Computed values

ωB97M-V//r²SCAN+rVV10 run on silylated alpha-cristobalite SiO2 (101) surface, 2.4 O-SiMe3 and 2.4 OH per square nanometer, etch step (*O)Si(CH3)3 + COF2(g) → (*O)SiF(CH3)2 + CH3(COF)(g) (COF2 replacing CH3), 1.63 nm² cell (remark: r2SCAN+rVV10 missed its lab check on barriers; the saddle may be that of another motion) finished: activation barrier (from the adsorbed state) = 1.73 eV, transition-state energy (relative to the separated reactants) = 1.39 eV, reverse barrier (from the adsorbed products) = 3.94 eV, overall barrier (largest rise from any state to a later one, desorption included) = 1.73 eV
ωB97M-V//r²SCAN+rVV10 with a CCSD(T) cluster correction run on mono-H-terminated Si(111), one H per top-layer Si, etch step (*Si)SiCl3 + HF(g) → *SiH + SiCl3F(g) (HF breaking the last Si-Si back bond), 1.15 nm² cell (remark: r2SCAN+rVV10 missed its lab check on barriers) finished: activation barrier (from the adsorbed state) = 2.20 eV, transition-state energy (relative to the separated reactants) = 2.03 eV, reverse barrier (from the adsorbed products) = 3.15 eV